We ran rVV10 on GeBiTe₂Se (No. 5) (+1% biaxial strain parallel to (001)) and found that its energy relative to the unstrained cell is 1.296 meV/atom and its mean in-plane stress, positive in tension is 0.624 GPa.
When delafossite CuAlO₂ (No. 166) (-3% biaxial strain in (112̄0), no Poisson relaxation) is calculated with rigid-ion Morse (force field), the energy relative to the unstrained cell is 36.86 meV/atom and the mean in-plane stress, positive in tension is -21.90 GPa.
When CdZnS2 (P3m1) (+2% biaxial strain in the (0001) plane, other dimensions held) is calculated with MACE-MPA-0 (machine-learned potential), the energy relative to the unstrained cell is 7.066 meV/atom and the mean in-plane stress, positive in tension is 2.336 GPa.
When w-InN (ε_[11̄00] = +1.5%, uniaxial) is calculated with PET-OMat-S (machine-learned potential), the energy relative to the unstrained cell is 1.673 meV/atom and the uniaxial stress, positive in tension is 2.231 GPa.